With PBEsol + SOC, we obtain for SnPdMg in #216 a T_c (μ* = 0.10) of 0.11 K and a T_c (μ* = 0.16) of 0.00 K.
With r2SCAN, we obtain for La₈As₃SeS₄ in #166 a T_c (μ* = 0.10) of 0.00 K and a T_c (μ* = 0.16) of 0.00 K.
With r2SCAN, we obtain for Y₃SiTe₂ in #71 a T_c (μ* = 0.10) of 0.00 K and a T_c (μ* = 0.16) of 0.00 K.
With r2SCAN, we obtain for Sc2Rh5SiB2 in P4/mbm a T_c (μ* = 0.10) of 0.00 K and a T_c (μ* = 0.16) of 0.00 K.
With PBEsol + SOC, we obtain for SnAgLi₂ in #216 a T_c (μ* = 0.10) of 0.17 K and a T_c (μ* = 0.16) of 0.00 K.
Calculations on Pd₂SrP₂ in #139 with r2SCAN yield a T_c (μ* = 0.10) of 1.9 K and a T_c (μ* = 0.16) of 0.65 K.
With PBEsol + SOC, we obtain for SrPt2 in Fd-3m a T_c (μ* = 0.10) of 0.96 K and a T_c (μ* = 0.16) of 0.21 K.
Calculations on Sc₃As₂Te in #194 with r2SCAN yield a T_c (μ* = 0.10) of 0.00 K and a T_c (μ* = 0.16) of 0.00 K.
Calculations on A15 IrNb₃ with PBEsol + SOC yield a T_c (μ* = 0.10) of 8.4 K and a T_c (μ* = 0.16) of 4.6 K.
Calculations on BaPtSn in P213 with PBEsol + SOC yield a T_c (μ* = 0.10) of 0.00 K and a T_c (μ* = 0.16) of 0.00 K.
Calculations on TaTiB₂ in #38 with PBEsol + SOC yield a T_c (μ* = 0.10) of 0.00 K and a T_c (μ* = 0.16) of 0.00 K.
Calculations on Mg₈LaCa₃ in #160 with r2SCAN yield a T_c (μ* = 0.10) of 0.00 K and a T_c (μ* = 0.16) of 0.00 K.